Formula & Symmetry & System & Theory & Result & lab value \\
\hline
ordered In$_{0.6}$Ga$_{0.4}$Te & C2/m, #12 & Sb on the In site (SbIn) (site 1 of 2), dopant: Sb, 11.1% & DFT-r2SCAN & density of states within about 0.4 eV of the Fermi energy 0.397 states/eV per atom & - \\
L12 MnPt3 & Pm-3m & - & PBEsol+SOC & density of states within about 0.4 eV of the Fermi energy 0.838 states/eV per atom; largest single-site spin moment (m$_{max}$) 3.630 Bohr magnetons; max. abs. orbital moment on a single atom 0.021 Bohr magnetons & ordered moment 3.6 μB (Cu3Au type, for Mn, 77 K, atomically ordered) \\
BaZn$_2$AlSn & I4mm, #107 & Ga on the Al site (GaAl), substitution level 1/5 & DFT-r2SCAN & density of states within about 0.4 eV of the Fermi energy 0.323 states/eV per atom & - \\
Y2FePt3Si4 & C222 & - & r²SCAN+SOC & density of states within about 0.4 eV of the Fermi energy 0.382 states/eV per atom & - \\